First-principles data

Crystal, Space group, Case, Method, Remark, Result
trinickel aluminide, Pm3̄m, "Al randomly substituted for Ni, 5.8 per 100 lattice sites, or 8% of the Ni sites, begun with parallel moments", DFT (PBEsol), -, typical distance from Al to the nearest Al 2.65 Å; typical distance from Al to the nearest Ni 2.41 Å; typical distance from Ni to the nearest Ni 2.47 Å
cobalt aluminide, Pm3̄m, "random distribution of aluminum vacancies, 6.1 per 100 lattice sites, or 12% of the Al sites, begun with parallel moments", DFT (PBEsol), not fully relaxed, typical distance from Al to the nearest Al 2.76 Å; typical distance from Al to the nearest Co 2.40 Å; typical distance from Co to the nearest Co 2.74 Å